{"compound": "clean Ru(0001)", "system": "reaction [C5H7O2]* + Ru(tmm)(CO)3 → [C5H7O2]Ru(tmm)(CO)2* + CO (Ru(tmm)(CO)3 = tricarbonyl(trimethylenemethane)ruthenium) at a full inhibitor layer of acetylacetone (enol) (bound by Hacac → C5H7O2* + ½ H2; 2.5 per nm²), less one molecule per cell,, 1.57 nm² periodic slab, gas held at 10 Pa", "method": "transition-state theory on r2SCAN+rVV10", "remark": "not checked against measurements; from a constrained structure, not a true saddle; other bonds change too; the top may be a constrained point on the way into the layer; with estimated vibrations", "log10 of the net rate per site in s⁻¹ at 150 °C, for this reaction in the absence of competing ones": -1.4, "log10 of the net rate per site in s⁻¹ at 250 °C, for this reaction in the absence of competing ones": -1.3, "log10 of the net rate per site in s⁻¹ at 350 °C, for this reaction in the absence of competing ones": -1.2}
{"compound": "beryllium-doped P6₃mc GaN with 2.08% substitution on the gallium sublattice (9.2×10²⁰ dopant atoms/cm³)", "system": "periodically repeated neutral dopants, lattice constants fixed at the undoped r2SCAN values, no SOC", "method": "HSE06 on r2SCAN geometries", "remark": "this method missed its lab check", "theoretical carrier-induced bandgap shift at matched hole density (undoped host, uniform neutralising background) [eV]": -0.029, "optical band gap widening (undoped host, same hole concentration, jellium background) [eV]": 0.226, "optical mass m_opt with the acceptors replaced by host atoms and jellium at the same hole count [m_0]": 1.30, "unscreened intraband plasma energy ħω_p of the undoped host cell charged with an equal number of holes in jellium [eV]": 0.985}
{"compound": "freestanding HfO₂ membrane with (110) faces and 8 cation layers, derived from the monoclinic P21/c polymorph", "system": "ε∥ = -1.5% (biaxial), no surface passivation", "method": "PBEsol on r2SCAN+rVV10 geometries", "remark": "not checked against measurements", "surface energy (mean of both faces, relative to the equally strained crystal) [J/m2]": 1.59, "energy with respect to strain-free monoclinic bulk (P21/c) [meV per cation]": 476.5, "energy of the equally strained parent crystal relative to the unstrained bulk monoclinic (P21/c) phase [meV per cation]": 19.5, "abs(E_vac(top face) − E_vac(bottom face)) [eV]": 0.00}
{"compound": "the gas-phase reaction SbH2(OtBu) → SbH2(OH) + Me2C=CH2", "method": "ωB97M-V//PBE0-D3(BJ)", "remark": "not checked against measurements", "one-step enthalpic barrier at 298 K [kJ/mol]": 235.2, "one-step Gibbs energy of the transition state relative to the reactants at 298 K and 1 bar [kJ/mol]": 232, "one-step Gibbs energy of the transition state relative to the reactants at 500 K and 1 bar [kJ/mol]": 230, "one-step Gibbs energy of the transition state relative to the reactants at 700 K and 1 bar [kJ/mol]": 229}
{"compound": "amorphous Al₂O₃ surface bearing 7.2 OH groups per nm²", "system": "reaction O-H* + Hf(NMe2)4 → O-Hf(NMe2)3* + HNMe2 (Hf(NMe2)4 = tetrakis(dimethylamido)hafnium) at a full inhibitor layer of aniline (bound by aniline + OH* → C6H6N* + H2O; 4.5 per nm²), less one molecule per cell,, 1.11 nm² periodic slab, gas held at 10 Pa", "method": "transition-state theory on HSE06-D3(BJ)//r2SCAN+rVV10", "remark": "not checked against measurements; from a constrained structure, not a true saddle; one patch of a glass that a learned potential made; the final products' energy is unknown; the slab has a lower form; with estimated vibrations", "log10 of the net rate per site in s⁻¹ at 150 °C, for this reaction in the absence of competing ones": -51.6, "log10 of the net rate per site in s⁻¹ at 250 °C, for this reaction in the absence of competing ones": -43.0, "log10 of the net rate per site in s⁻¹ at 350 °C, for this reaction in the absence of competing ones": -37.1}
{"compound": "gaseous HfCpBr3⁻", "system": "doublet, anion of: tribromo(cyclopentadienyl)hafnium", "method": "ωB97X-D3(BJ)", "Hirshfeld atomic charge of Hf [e]": 0.36, "cyclopentadienyl Hirshfeld charge q(Cp) [e]": -0.32, "least positive bromine partial atomic charge (Hirshfeld) [e]": -0.36, "highest Hirshfeld charge on any Br atom [e]": -0.32, "spin population (Hirshfeld) of the hafnium atom": 0.58, "total Hirshfeld spin population of the C5H5 fragment": 0.27}
{"compound": "clean Mo(110)", "system": "reaction Ru(tmm)(CO)3 → C7H5O3Ru* + H* (by C-H scission; Ru(tmm)(CO)3 = tricarbonyl(trimethylenemethane)ruthenium) at a full inhibitor layer of butanethiol (bound by BuSH → C4H9S* + ½ H2; 5.9 per nm²), less one molecule per cell,, 1.54 nm² periodic slab, gas held at 10 Pa", "method": "transition-state theory on rev-vdW-DF2//r2SCAN+rVV10", "remark": "not checked against measurements; an unconfirmed saddle; with estimated vibrations", "Arrhenius activation energy Ea with the adsorbed state as initial state, T = 250 °C [eV]": 0.76, "common logarithm of the forward reaction rate coefficient (per second, from the adsorbed state) at 250 °C": 3.3, "log10 kr (reverse reaction, kr in s⁻¹) at 250 °C": 6.2, "log10 of the fraction of impinging molecules that react at 250 °C": -12.1}
{"compound": "Ta(HBr)NBr₃* decomposition to TaNBr₃* and HBr* over the N-terminated (10-11) facet of epsilon-TaN", "method": "harmonic transition-state theory on optB88-vdW//rev-vdW-DF2", "remark": "the same calculation in rev-vdW-DF2 missed its lab check on barriers; the saddle has no imaginary mode on a rigid slab", "log10 of the forward rate constant in s⁻¹ at 200 °C": 6.7, "log10 of the forward rate constant in s⁻¹ at 300 °C": 7.8, "log10 of the forward rate constant in s⁻¹ at 400 °C": 8.6, "log₁₀(k_−1/s⁻¹), reverse step, per site with θ = 1 for each reacting adsorbate, T = 300 °C": -0.8}
{"compound": "the aqueous reaction H2O + H9N3O2Si3 (SMILES O[Si]1(O)N[SiH2]N[SiH2]N1) → Si(OH)3(NHSiH2NHSiH2NH2)", "system": "undissociated molecules at 1 mol/L in pure water, no explicit solvent", "method": "DLPNO-CCSD(T)/CBS//B3LYP-D4 plus ωB97M-V/SMD solvation", "remark": "checked against only a few measurements", "reaction free energy at 25 °C [kJ/mol]": -25.2}
{"compound": "surface reaction CH₃CH₂CH₂_ads → CH₃CHCH₂_ads + H_ads on single-crystal Rh(111)", "method": "rev-vdW-DF2", "remark": "this method missed its lab check", "barrier height from the adsorbed reactant to the transition state [eV]": 0.27}
{"compound": "amorphous SiO₂ surface bearing 4.1 OH groups per nm²", "system": "reaction Ru(acac)2(CO)2 → Ru(acac)2(CO)* + CO (Ru(acac)2(CO)2 = bis(acetylacetonato)dicarbonylruthenium), in-plane cell area 1.45 nm²", "method": "rev-vdW-DF2//r2SCAN+rVV10", "remark": "r2SCAN+rVV10 missed its lab check on barriers; one patch of a glass that a learned potential made; the slab has a lower form", "reaction barrier from the adsorbed state [eV]": 2.13, "transition-state energy referenced to the reactants at infinite separation [eV]": 0.91}
{"compound": "amorphous indium gallium zinc oxide with an atomic ratio of In:Ga:Zn = 2:1:1", "system": "O atom (bonded to 3 In and 1 Zn; 2.79 Å from the defect) at interstitial H (charge +1; as a hydroxyl; nearest metals Zn at 2.4 Å, In at 2.6 Å, Zn at 2.6 Å, Ga at 2.7 Å and In at 2.8 Å)", "method": "r2SCAN meta-GGA", "remark": "such values missed their lab check; a learned potential made the glass; includes a lasting rearrangement of the glass", "¹⁷O NMR quadrupolar coupling parameter C_Q [MHz]": 1.52, "EFG tensor asymmetry": 0.82}
{"compound": "polar orthorhombic HfO₂ (space group 29) with cation-site Al at 6.25% and compensating O vacancies on 1.56% of the O sublattice", "system": "zero stress, one Hf₃₀Al₂O₆₃ special quasirandom structure (SQS)", "method": "HSE06 hybrid DFT", "remark": "not checked against measurements", "bulk modulus K (VRH) [GPa]": 197, "polycrystalline shear modulus in the Hill approximation [GPa]": 95}
{"compound": "Si", "system": "vacancy next to the H interstitial, charge state -1, C_3v symmetry", "method": "HSE06 at r2SCAN's lattice", "remark": "the ground state's spin is unsure", "H-Si bond distance at the defect in the 64-site cell with one k-point [angstrom]": 1.496}
{"compound": "amorphous indium gallium zinc oxide with an atomic ratio of In:Ga:Zn = 4:1:1", "system": "O atom (neighbours In at 2.00 Å (which has 5 O), In at 2.06 Å (6 O), In at 2.19 Å (5 O)), pristine, quenched model 3, 1 eV broadening, energies calibrated against the measured ZnO peak", "method": "r2SCAN with a full core hole", "remark": "such values missed their lab check; a learned potential made the glass", "photon energy at which the O K-edge absorption cross section first reaches 0.25 Mb [eV]": 531.09, "intensity-weighted mean energy of the O K-edge absorption (528–548 eV) [eV]": 538.53, "X-ray absorption peak energy Ep (O K edge, 1st of 5 peaks) [eV]": 532.6, "O K-edge XAS peak position (peak 2 of 5) [eV]": 536.2, "energy of the 3rd of 5 peaks in the O K-edge XAS spectrum [eV]": 539.3, "4th peak energy in O K-XANES (of 5 peaks) [eV]": 542.6}
{"compound": "freestanding ZrO₂ membrane with (100) faces and 6 cation layers, derived from the monoclinic P21/c polymorph", "system": "O → NH substitution, 1 per 28 Å² on each side", "method": "r2SCAN+rVV10", "remark": "not checked against measurements", "surface energy (mean of both faces, relative to the crystal and free NH3 and H2O at 0 K) [J/m2]": 2.64, "formation energy relative to bulk monoclinic P21/c and gas-phase NH₃ and H₂O at 0 K [meV per cation]": 759.4, "reaction energy ΔE per replacement of O with NH on the pristine film, consuming NH₃ and releasing H₂O (negative if favourable) [eV]": 1.184}
{"compound": "isolated K atom on a suspended pristine 1T-HfS₂ monolayer", "system": "where the adatom comes to rest", "method": "r2SCAN+rVV10", "remark": "the spin state depends on the k-mesh", "atomic moment of potassium by Hirshfeld analysis [μB]": 0.00, "total spin moment M_tot [μB]": 1}
{"compound": "solid Ti(mmp)2(OtBu)2", "system": "molecular crystal, space group P212121, 4 formula units per primitive cell, hypothetical packing copied from the Hf analogue, an ordered model of a disordered crystal", "method": "r2SCAN+rVV10//rev-vdW-DF2", "remark": "the same calculation in rev-vdW-DF2 missed its lab check on differences between like compounds", "sublimation energy excluding zero-point and thermal contributions [kJ/mol]": 125.5, "latent heat of sublimation at 298 K, estimated by subtracting 2RT from the static energy [kJ/mol]": 120.5}
{"compound": "Si₀.₅Ge₀.₅(100)-2×1 surface with one hydrogen atom bonded to each end of every dimer", "system": "PH3 adsorbed, 1.22 nm² periodic slab, gas held at 10 Pa", "method": "transition-state theory on optB88-vdW//r2SCAN+rVV10", "remark": "not checked against measurements; one random arrangement of the alloy", "log10(θ) at adsorption-desorption equilibrium for the intact molecule, 250 °C, reactions ignored": -8.0}
{"compound": "coherent Fe/Co(110) film-substrate system with Fe strained to an fcc Co substrate", "method": "r2SCAN+rVV10", "remark": "this method missed its lab check on wetting", "film growth energy per atom for ML 1 with unstrained bulk metal as the reference (negative sign = wetting) [eV]": -0.15, "formation energy per atom of monolayer 2 relative to the unstrained bulk metal [eV]": 0.12, "formation energy per atom of monolayer 3 relative to the unstrained bulk metal [eV]": 0.03, "difference in surface energy between the 1 ML-covered and clean substrate, film atoms referenced to the bulk metal [J/m2]": -0.28, "binding energy per atom of the first monolayer relative to free atoms (positive = bound) [eV]": 5.04, "overlayer-to-subsurface energy difference per atom, E_sub − E_surf, for the first ML capped by one substrate layer [eV]": 0.20}
{"compound": "gaseous TeOCl2", "system": "name: dichlorooxotellurium", "method": "PBE0-D3(BJ)//ωB97X-D3(BJ)", "remark": "not checked against measurements", "vertical IP [eV]": 10.51, "adiabatic ionization energy [eV]": 10.17, "EA (vertical) [eV]": 1.02, "VDE of the anion [eV]": 4.10}
{"compound": "untwisted double-layer WSe₂ with staggered AbA BcB stacking order", "system": "compressed along the stacking direction at 8 GPa, stacking written bottom first, anions in caps", "method": "r2SCAN+rVV10", "remark": "not checked against measurements", "valence band maximum at the Γ point with respect to the top-surface vacuum level [eV]": -4.853, "fraction of the VBM probability density in layer 1 from the bottom [%]": 45, "fraction of the VBM probability density in layer 2 from the bottom [%]": 55, "E_CBM(K) − E_vac (top side) [eV]": -3.883, "wavefunction weight on layer 1 from the bottom at the conduction band edge Ec [%]": 100, "wavefunction weight on layer 2 from the bottom at the conduction band edge Ec [%]": 0.00}
{"compound": "Mg-Mo co-doped wurtzite AlN with 12.5% Mg and 4.17% Mo on the cation sites", "system": "zero stress, one Al₄₀Mg₆Mo₂N₄₈ special quasirandom structure (SQS)", "method": "r2SCAN+rVV10", "effective number of nearest neighbors of N": 3.8, "d_mean(N), bond length [angstrom]": 1.901}
{"compound": "Al₂Lu", "space_group": "Fd-3m", "system": "ideal stoichiometry", "method": "PBEsol + transition-state theory with r2SCAN vibrations", "remark": "the same calculation in r2SCAN missed its lab check on diffusion in compounds; a lower path may exist", "Ea of the net-transport (non-tracer) diffusivity of Al at 300 °C [eV]": 2.31, "log10 of the mass-transport (non-tracer) diffusion coefficient of Al in cm²/s at 100 °C": -32.2, "log10 of the mass-transport (non-tracer) diffusion coefficient of Al in cm²/s at 300 °C": -21.3, "log10 of the mass-transport (non-tracer) diffusion coefficient of Al in cm²/s at 400 °C": -18.3}